Calculated properties

When substitutional Ca in diamond (carbon) (q = -1, S = 1/2, n<sub>def</sub> = 1 × 10²⁰ cm⁻³, no scattering by free electrons or holes) is calculated with HSE06 (partly with r2SCAN force constants) + T-matrix and Boltzmann transport (remark: the same calculation in r2SCAN missed its lab check on dopants that give free carriers; leaves out scattering by the defect's spin or reorientation; from a small supercell, whose images affect the defect strongly), the loss of lattice thermal conductivity (LTC) at room temperature is 81 % and the added lattice thermal resistivity Δ(1/κ<sub>L</sub>) at room temperature is 1.6 m K/kW.

We ran HSE06 (partly with r2SCAN force constants) + T-matrix and Boltzmann transport on Zr on Ga's site in zinc-blende GaP (F-43m) (charge +1, no free-carrier scattering, 1e20 defects/cm³) (remark: the same calculation in r2SCAN missed its lab check on dopants that give free carriers; the defect's scattering is probably a little low; from a small supercell, whose images affect the defect strongly) and found that its loss of lattice thermal conductivity (LTC) at room temperature is 65 % and its added lattice thermal resistivity Δ(1/κ<sub>L</sub>) at room temperature is 16 m K/kW.